compound & symmetry & system & method & remark & result \\
\hline
ZnCu$_{2}$SiTeS$_{3}$ & Cm, #8 & nickel-for-zinc substitution & HSE06 & - & transition level above valence band (0/-1) 0.80 eV; transition level below conduction band (0/-1) 1.04 eV \\
Cu$_{2}$O & Pn-3m, #224 & interstitial carbon diffusion, cuprite, q = 0 & HSE06 & In r2SCAN the search met a form with two or more host atoms on other elements' sites, 1.3 eV under the path's top & migration barrier (in all three dimensions) 2.17 eV \\